Computed values

beta-trisilicon tetranitride, silicon antisite on the nitrogen site adjacent to oxygen at an interstitial site, ground-state structure at each charge state q; HSE06 (remark: not checked against measurements); change in charged-state formation energy at E$_{F}$ = VBM, q = -3, hydrostatic ΔV/V = -1.5% 236 meV; change in charged-state formation energy at E$_{F}$ = VBM, q = -3, hydrostatic ΔV/V = +1.5% -253 meV; change in defect formation energy at -2% biaxial strain in the (001) plane for charge state -3, with the Fermi level at the VBM 214 meV; change in defect formation energy at +2% biaxial strain in the (001) plane for charge state -3, with the Fermi level at the VBM -352 meV; formation enthalpy change of the defect in charge state -3 with uniaxial loading along [100] to -1% strain, preferred orientation, Fermi energy at the valence-band edge -128 meV; formation enthalpy change of the defect in charge state -3 with uniaxial loading along [100] to +1% strain, preferred orientation, Fermi energy at the valence-band edge -236 meV
OH on Si(110) whose top Si atoms each carry one H, adsorbed as the whole molecule, 0.80 per square nanometre; r2SCAN+rVV10 (remark: a bond of the surface opens); shortest O_ads–Si_surf bond distance 1.67 Å; largest change in O–H bond distance upon adsorption -0.009 Å
Sn(NMe2)4 adsorbed on α-cristobalite SiO2(101) with 4.9 single silanols per nm², adsorbed as the whole molecule, 0.61 per square nanometre; HSE06-D3//r2SCAN+rVV10 (remark: the same calculation in r2SCAN+rVV10 missed its lab check); E$_{ad}$ (negative values indicate attraction to the surface) -1.37 eV
wurtzite ZnO (space group P63mc), As on O's site; r2SCAN with HSE06 band edges (remark: an unsure finite-size correction; the host's gap may be too narrow; this method missed its lab check); transition level ε(3+/+) measured from the VBM 0.90 eV; transition level ε(3+/+) measured down from the CBM 1.64 eV